## HfNb2H4 [I41/a]
derived from the RPA on formation and cohesion (on r2SCAN's orbitals) results
random-phase approximation (RPA) formation energy E_f normalized per H atom: -0.42 eV

## ordered Mg0.5Zn0.5S [P-4m2, #115]
the RPA on formation and cohesion (on r2SCAN's orbitals) results
RPA atomization energy per atom: 3.34 eV/atom
formation energy E_f at the RPA level: -1.356 eV/atom

## Rh3B [Pnma, #62]
r2SCAN+DMFT at 600 K with a fixed double counting results
smaller of the magnetic-ion shares of the valence and conduction band edge states in DMFT, taken as 0 when no gap exists or a wide band sets it: 0.00 %

## CuScSeS [C2/m, #12]
hybrid DFT (HSE06) results
calculated minimum vertical gap between the valence and conduction bands: 1.77 eV